Simulation summary

The (010) face of sodium nickel oxide [P2$_1$/c] (9.0 Å film) was studied in HSE06, where its magnetic moment equals 0.25 μB/atom.